| Compound | Symmetry | System | Theory | Remark | Result |
|---|---|---|---|---|---|
| diamond cubic elemental silicon | Fd3̄m | N–Bi complex (Nᵢ–Bi_Si), charge +1, spin 1/2, about Cs symmetry, nucleus: Si with 3 Si at 2.34 Å and 1 Bi at 2.71 Å, 6.0 Å from the atom with the most spin | DD-PBE0 on HSE06 geometries | sensitive to the k-mesh; the isotropic part lacks core polarization | ²⁹Si isotropic hyperfine coupling constant -58.8 MHz; axial spin-dipolar term b of the ²⁹Si A-tensor (A∥ = a_iso + 2b) -19.8 MHz |
| gaseous BCl(NH2)2 | - | name: diaminochloroborane | binary-encounter-Bethe (BEB) theory on G0W0 levels//ωB97X-D3(BJ) | this method missed its lab check | maximum total EI cross section 10.8 Å² |
| reaction Ir(C2H4)2(Cp)* → Ir(C2H4)2* + (Cp)* on Ir(211) precovered with 5.5 H per nm² | - | simulation cell of 1.82 nm² in the surface plane | optB88-vdW//rev-vdW-DF2 | the same calculation in rev-vdW-DF2 missed its lab check on clean surfaces' barriers; the barrier may be far too high, as the path may not begin at the reactant's lowest pose | ETS relative to the gas-phase reactant -1.56 eV |
| clean TiN(100) surface | - | C atom (bonded to H and 2 C, and to Ti of the surface) of intact adsorbed MgCp2, areal coverage of 0.86 per square nanometer | r2SCAN on r2SCAN+rVV10 geometries | partly dissociated, with a bond stretched by over 18% | ground-state partial charge on C from Bader analysis -0.23 e; final-state Bader charge of C, including the core-hole charge -1.30 e; Bader electron gain ΔN of the adsorbate in response to core ionization (overestimates the transferred charge) 0.52 |
| anatase TiO2 | I41/amd | N on O's site next to Y on Ti's site, charge -1, spin 1/2, about C2v symmetry, nucleus: N with 2 Ti at 1.97 Å and 1 Y at 2.34 Å, part of the defect and with the most spin | PBEsol on HSE06 geometries | this charge is never the stable one | ¹⁴N isotropic hyperfine coupling constant 13.6 MHz; axial part b of the ¹⁴N hyperfine interaction (A∥ = a_iso + 2b) 32.0 MHz; ¹⁴N NQCC 5.41 MHz; local spin population from Voronoi analysis 0.764 electrons |
| HfC | Fm-3m | Ni migration by the vacancy mechanism, on C's site, paired with a vacancy of C | RPBE on r2SCAN geometries | the same calculation in r2SCAN missed its lab check | diffusion activation energy at constant vacancy concentration 2.72 eV |
| gaseous SbMe2(NiPr2) | - | name: (diisopropylamido)dimethylantimony | ωB97M-V//ωB97X-D3(BJ) | the ion is at best metastable | energy change of the cation on relaxation from the neutral geometry -0.37 eV |
| a-GaZnO (Ga:Zn = 5:1) | - | Ga atom (bonded to 5 O; 3.97 Å from the defect) at an O vacancy (charge +2; the missing O was bonded to 3 Ga; nearest metals Ga at 1.9 Å, Ga at 2.6 Å, Ga at 2.8 Å, Ga at 3.0 Å and Ga at 3.0 Å) | LAK on r2SCAN geometries | such values missed their lab check; a learned potential made the glass; includes a lasting rearrangement of the glass | ⁷¹Ga quadrupole coupling constant (C_Q) -16.0 MHz |
| gas-phase dissociation Ti(NMe2)3(OSiH3) → Ti(NMe2)3 + SiH3O | - | - | B2GP-PLYP-D3(BJ)//ωB97X-D3(BJ) | not checked against measurements | bond dissociation energy at 0 K 5.68 eV |
| Mg on 1L 1T-SnS₂ (one adsorbed atom) | - | - | HSE06+D3(BJ)//r2SCAN+rVV10 | the same calculation in r2SCAN+rVV10 missed its lab check on metal adatoms | atomic adsorption energy with respect to the isolated atom (negative means binding) -2.378 eV |
| silicon carbodiimide nitride | Aea2 | Sr on the Si site (Sr_Si), for atomic reservoirs at Δμ(Sr) = -3.89 eV and Δμ(Si) = -2.98 eV, zero being the pure element | r2SCAN with HSE06 band edges + a polaron self-interaction correction | the host itself is unstable; the chemical potentials are unsure; not converged with the cell's size; not checked against measurements | E_f(q = -1, EF = E_VBM) 6.45 eV |
| monoclinic zirconium(IV) oxide | P2₁/c | Ta–Hf complex (Ta_Zr–Hf_Zr), charge +1, atom: Hf with 7 O at 2.05 to 2.29 Å, part of the defect | PBEsol ΔSCF on r2SCAN geometries | such values missed their lab check, which had only other elements; the frozen core may make Hf's shifts 10 to 20% too large | Hf 4f core-level binding energy shift relative to substitutional Hf on the Zr site in charge state 0 0.22 eV |
| Lu-doped ZnO (P63mc, 1.39% of Zn sites substituted, 5.9×10²⁰ cm⁻³) | - | periodic charge-neutral doping, pristine r2SCAN lattice constants, SOC not included | LAK on r2SCAN geometries | the same calculation in HSE06 missed its lab check | Fermi energy referenced to the VBM 2.310 eV; optical band gap widening 0.936 eV; m*_opt (electrons) 0.400 m_0; unscreened plasma frequency 1.42 eV |
| addition reaction OsO₄ + HI → OsO₃(OH)I in the gas phase | - | - | transition-state theory with Eckart tunneling on CCSD(T)//ωB97X-D3(BJ) | not checked against measurements; may be far slower at low pressure; its basis overbinds saddles with such heavy atoms, so the barrier is probably too low | log10(k∞/cm³ molecule⁻¹ s⁻¹) at 100 °C -24.2; log10(k∞/cm³ molecule⁻¹ s⁻¹) at 200 °C -21.7; log10(k∞/cm³ molecule⁻¹ s⁻¹) at 300 °C -20.1; log10(k∞/cm³ molecule⁻¹ s⁻¹) at 400 °C -18.9 |
| hafnium(IV) silicate | I4₁/amd | vacancy–Ti complex (V_O–Ti_Hf), charge +1, spin 1/2, about Cs symmetry, nucleus: O with 1 Si at 1.65 Å, 1 Hf at 2.19 Å and 1 Ti at 2.19 Å, 2.19 Å from the atom with the most spin | hybrid DFT (HSE06) | - | ¹⁷O HFC principal value Aii (lowest in magnitude) 2.79 MHz; ¹⁷O A-tensor eigenvalue of intermediate magnitude 6.47 MHz; ¹⁷O principal hyperfine coupling constant (largest in magnitude) 7.07 MHz; A_iso^core(¹⁷O) 0.02 MHz |
| F absorbed interstitially just under the Al-terminated NiAl(100) surface | - | areal fluorine concentration 1.5 nm⁻², lowest-energy configuration with the atom 2.15–4.3 Å below the surface | RPBE on rescaled rev-vdW-DF2 geometries | the same calculation in rev-vdW-DF2 missed its lab check on pure metals; the clean slab may be magnetic | ΔE_abs = E(host + F) + ½ E(H₂, gas) − E(host) − E(HF, gas) 3.00 eV |